Simulation summary

When Ga₆Mn₆Hf (No. 44) is calculated with r2SCAN meta-GGA, the magnetic moment is 0.0 μB/atom.
We ran r2SCAN meta-GGA on Sr2ZnMnO2S2 (P3m1) and found that its magnetic moment is 0.0 μB/atom.
We ran r2SCAN+U on CrAlNiO₄ (No. 91) and found that its magnetic moment is 0.0 μB/atom.
When CrPS4 (P-1) is calculated with r2SCAN+rVV10, the magnetic moment is 0.0 μB/atom.
When TcOF4 (P63/m) is calculated with r2SCAN+rVV10, the magnetic moment is 0.0 μB/atom.
We ran r2SCAN+U on PaNiKO₄ (No. 74) and found that its magnetic moment is 0.0 μB/atom.
When In₅Mn₂Hf₄ (No. 10) is calculated with r2SCAN meta-GGA, the magnetic moment is 0.4 μB/atom.
We ran r2SCAN+U on Co₂O₇C₂ (No. 5) and found that its magnetic moment is 0.0 μB/atom.
When Fe3Co2 (P4/mmm) is calculated with r2SCAN meta-GGA, the magnetic moment is 2.4 μB/atom.
When Mn4O7F (Cc) is calculated with r2SCAN+U, the magnetic moment is 0.6 μB/atom.
When PdCuRbF₅ (No. 74) is calculated with r2SCAN+U, the magnetic moment is 0.0 μB/atom.
We ran r2SCAN meta-GGA on Fe2Pd3Cu (P4/mmm) and found that its magnetic moment is 1.2 μB/atom.